Calculated properties

the reaction Hf(NH)I* → HfNI* + H* on Hf/N-terminated HfN(100); rev-vdW-DF2 (remark: the program warned about an electronic state; the barrier may be too low, as DFT didn't follow the whole path); N-H distance in the transition state (breaking bond) 1.47 Å; magnitude of the transition state's imaginary frequency (rigid slab) 1254 cm-1; net Bader charge on the adsorbate in the transition state -0.76 e; zero-point correction to the forward barrier -0.11 eV
zinc-blende BP (space group F-43m), Hf on B's site; r²SCAN with HSE06 band edges (remark: this method missed its lab check); highest stable charge 1 e; lowest stable charge 0.00 e
CF₂CCHC(CF₂)OH adsorbed on Al-terminated theta-CuAl₂(001); optB88-vdW//rev-vdW-DF2 (remark: the same calculation in rev-vdW-DF2 missed its lab check; some starts fell apart, so it may be short-lived); adsorption energy (negative if bound) -3.47 eV; formation energy (against H2O(g), CH4(g), HF(g) and H2(g)) 7.68 eV
ZB indium arsenide, indium-site yttrium (Y(In)), neutral charge state, defect density 1×10²⁰ cm⁻³; r²SCAN + T-matrix and Boltzmann transport (remark: this method missed its lab check; the host's gap nearly or wholly closes in this functional); mean phonon-defect scattering rate from the mass change alone (0.5 THz) 0.0033 ns⁻¹; mean phonon-defect scattering rate from the mass change alone (1 THz) 0.088 ns⁻¹; mean phonon-defect scattering rate from the mass change alone (1.5 THz) 1.7 ns⁻¹; mean phonon-defect scattering rate from the mass change alone (2 THz) 3.3 ns⁻¹
gas-phase reaction Si(NSi2H6)(OMe)3 → Si(OMe)3 + NSi2H6, NSi2H6: disilylamido; r²SCAN-D4//PBE0-D3(BJ) (remark: not checked against measurements); bond dissociation enthalpy at 298 K 477.1 kJ/mol
a-In-Ga-O (cation ratio In:Ga = 1:2), In atom (with a share of the trapped electrons; neighbours O at 2.02, 2.08 and 2.51 Å; nearest metal In at 2.72 Å; 2.62 Å from the defect) at an O vacancy holding one H (charge -1; as H on metal; the missing O was bonded to 2 In and 2 Ga; nearest metals Ga at 1.9 Å, Ga at 2.4 Å, In at 2.5 Å, In at 2.6 Å and In at 2.7 Å); r2SCAN (remark: not checked against measurements; a learned potential made the glass; metals trap two of the electrons, and in HSE06 such forms are almost never as stable as charge +1; without the cell's charged background, about 0.2 eV higher per unit of positive charge; with the core hole its sign may differ); initial-state In 1s binding-energy shift (relative to its element's mean in the defect-free film) 0.28 eV; initial-state In 1s binding-energy shift (relative to the same atom without the defect) 0.34 eV
bare Cu(111) surface, MoCl5 adsorbed on a full inhibitor layer of pyridine (bound by pyridine → C5H4N* + ½ H2; 4.7 per nm²), lateral cell area: 1.48 nm²; transition-state theory on optB88-vdW//r²SCAN+rVV10 (remark: not checked against measurements; each molecule is taken to wait as the bound ion; the adsorbed precursor is ionized, so this holds only at about one per cell; with estimated vibrations); Arrhenius activation energy of molecular desorption (400 °C) 2.14 eV; log10 of the rate constant of molecular desorption in s⁻¹ (250 °C) -3.8; log10 of the rate constant of molecular desorption in s⁻¹ (400 °C) 0.9; log10 of the rate constant of molecular desorption in s⁻¹ (550 °C) 3.8
low quartz (silica), oxygen-site phosphorus (P(O)), energetically preferred configuration in each charge state; HSE06 (remark: the supercell may bias an open shell's anisotropy; not checked against measurements); lowest principal value of the elastic dipole (positive if it expands the crystal) (charge 0) 0.7 eV; middle principal value of the elastic dipole (positive if it expands the crystal) (charge 0) 3.2 eV; highest principal value of the elastic dipole (positive if it expands the crystal) (charge 0) 10.3 eV
amorphous Al₂O₃ with 7.2 OH per 100 Å² of surface, reaction O-H* + MoO2Cl2 → O-MoO2Cl* + HCl at a full inhibitor layer of phenol (bound by phenol + OH* → C6H5O* + H2O; 3.6 per nm²), lateral cell area: 1.11 nm²; r²SCAN+rVV10 (remark: an unconfirmed saddle; one patch of a glass that a learned potential made; the slab has a lower form); Bader charge of the reacting O atom at the transition state -1.48 e; Bader charge of the reacting H atom at the transition state 0.48 e; Bader charge of the reacting Mo atom at the transition state 2.57 e; Bader charge of the reacting Cl atom at the transition state -0.58 e
hydrogenated amorphous silicon carbide (a-SiC:H, 42 at.% H, Si₄₀C₄₄H₆₀ cell), reaction Si-H + HCl → Si-Cl + H2 of one molecule with one Si-H bond, at one 1.49 Å Si–H bond selected for a low transition-state energy, attacked Si coordinated by 1 H and 3 C, leaving H by 1 Si; PBE0-D3(BJ) on r²SCAN+rVV10 geometries (remark: the glass is a bond-switching model); calculated gap of the cell at Γ (before the molecule comes) 4.32 eV; calculated gap of the cell at Γ (with the molecule beside it, before it reacts) 4.33 eV; calculated gap of the cell at Γ (at the transition state) 4.17 eV; calculated gap of the cell at Γ (in the product) 4.31 eV
aqueous half-reaction [CrO2F2(H2O)] + H2O + 3 H⁺ + 3 e⁻ ⇌ [CrF2(OH)(H2O)3]; PBE0-D3(BJ)/SMD//B3LYP-D4 with 12 explicit outer waters (remark: the method's mean absolute error on like measurements is 0.19 V); standard reduction potential vs SHE 1.89 V
gas-phase reaction InH2Me → InH2 + Me; a collision-limit estimate on PBE0-D3(BJ) (remark: not checked against measurements); log10 of an upper bound on the high-pressure rate constant in s⁻¹ (200 °C) -11.4; log10 of an upper bound on the high-pressure rate constant in s⁻¹ (300 °C) -6.4; log10 of an upper bound on the high-pressure rate constant in s⁻¹ (400 °C) -2.9
the reaction Al(CH3)2* + MoBr4* → Al(CH3)2Br* + MoBr3* on Mo(110); harmonic transition-state theory on r²SCAN+rVV10//rev-vdW-DF2 (remark: the same calculation in rev-vdW-DF2 missed its lab check on barriers; only an estimate, as no saddle converged; a reactant or product has no intact minimum); log10 of the forward rate constant in s⁻¹ (200 °C, per site at unit coverages) 3.4; log10 of the forward rate constant in s⁻¹ (300 °C, per site at unit coverages) 4.8; log10 of the forward rate constant in s⁻¹ (400 °C, per site at unit coverages) 5.9
gas-phase reaction Al(CH3CH(CH2)CH3)2Cl → AlCl + CH3CH(CH3)CH2CH2CH(CH3)CH3; r²SCAN-D4//PBE0-D3(BJ) (remark: not checked against measurements); reaction enthalpy at 298 K 113.3 kJ/mol
bare W(110) surface, reaction Zr(NMe2)4 → C8H23N4Zr* + H* (by C-H scission; Zr(NMe2)4 = tetrakis(dimethylamido)zirconium) at a full inhibitor layer of (dimethylamino)trimethylsilane (bound by SiMe3(NMe2) → SiC5H14N* + ½ H2; 2.0 per nm²), lateral cell area: 1.48 nm²; optB88-vdW//r²SCAN+rVV10 (remark: not checked against measurements; an unconfirmed saddle; the inhibitors move aside, over an unknown barrier); transition-state energy (relative to the separated reactants) 0.08 eV; activation barrier (from the adsorbed state) 0.98 eV; shift of the transition-state energy by the inhibitor (inhibited less uninhibited surface, each at its best site) 3.17 eV
a 4-atom Re cluster on monolayer WSe2, lowest form found, unreacted with the surface; rev-vdW-DF2 (remark: the same calculation in r2SCAN+rVV10 missed its lab check; rests on an intact structure that is metastable against reacting with the surface); binding energy per atom against isolated adatoms (positive if bound) 3.17 eV; energy to detach one atom as an isolated adatom 4.47 eV; energy to split into adsorbed clusters of 2 and 2 atoms 4.48 eV